First-principles data

Task: estimate the PBEsol result for a Si_Ge center (7-fold site) in Al₆PtY₂Ge₄ (R3̄m) (1 in 16).
Answer: substitution energy 0.21 eV

Q: What does r2SCAN give for SnPt₂ (I4/mmm)?
A: The electronic density of states near the Fermi level (within about 0.2 eV) is 0.334 states/eV per atom and the ⟨v_F⟩ is 10.92 10⁵ m/s.

Q: What does PET-OMat-S (machine-learned potential) give for a Va_Pt⁰ center (next to 4 Nb and 8 Pt) in Pd₂Pt₅Nb (I4/mmm) (32-atom cell, from the pure elements)?
A: The formation enthalpy is 1.43 eV.

Q: What does HSE06 give for the (010) face of HgCu₂SiS₃Se (Cm) (15.5 Å film)?
A: The EA is 4.49 eV.

Task: estimate the RS-DDH result for HCuOF (P2₁/c).
Answer: calculated largest gap near E_F 3.990 eV, calculated E_LUMO − E_HOMO 3.990 eV and maximum local spin moment 0.779 μB

Task: estimate the PBEsol result for CoAl7 (P2/m).
Answer: electronic density of states near the Fermi level (within about 0.4 eV) 0.469 states/eV per atom

Task: estimate the PET-OMat-S (machine-learned potential) result for Zn substituting for Al (next to 3 Ir, 2 Ni and 3 Rh) in IrRhNiAl3 (P3m1) (1 in 18).
Answer: substitution energy 0.96 eV

Q: What does r2SCAN give for the (110) face of LiCN (Pnma) (10.1 Å film)?
A: The calculated bandgap is 5.79 eV.